Simulation summary

With TASK, we obtain for N_O near the Al2O3/Al0.25Ga0.75N(0001) interface (2.8 Å deep in a-Al2O3 on Ga-face Al0.25Ga0.75N (0001), interface 1, 4 Al neighbours) (remark: one site in one model; one charge is only metastable; the glass itself may hold the carrier; the same calculation in HSE06 missed its lab check) a transition level above valence band of Al0.25Ga0.75N (+3/+2) of -0.23 eV.